DFT results

- IrBaBr6 in R-3m: PBEsol minimum optical phonon frequency ω_min at the Γ point (imaginary modes negative) -32.96 cm^-1